At the r2SCAN+rVV10 level, NaAgZrTe3 in P21/m shows a hole mass (along b) of 0.20 m_e, a hole mass (at 16° from [101]) of 1.3 m_e and a hole mass (at 3° from [10−1]) of 4.2 m_e.
According to r2SCAN+rVV10, monoclinic C7H2Cl3N in P2_1/c has a hole mass (at 4° from a) of 1.1 m_e and a hole mass (at 4° from the normal to the ab plane) of 13 m_e.